DFT results

the bcc W(110) / 7 atomic planes of N-terminated rock-salt TaN(111) / bcc W(110) junction, listed from the bottom up, matched at 6:5:6 surface cells, strained by up to 1.3%, each crystal's close-packed rows turned from the last one's by 19° then 19°
functional: DFT (r2SCAN)
remark: this method missed its lab check; an idealized interface
W_ad of the W(bottom)/TaN interface: 2.62 J/m^2

7 atomic layers of Ta-terminated rocksalt TaN(111) sandwiched between C40 NbSi₂(0001) electrodes, listed from the bottom up, matched at 3:7:3 surface cells, strained by up to 0.6%, each crystal's close-packed rows turned from the last one's by 17° then 17°
functional: DFT-PBEsol
remark: the same calculation in r2SCAN missed its lab check; an idealized interface
W_adh (lower NbSi₂/TaN interface): 4.86 J/m^2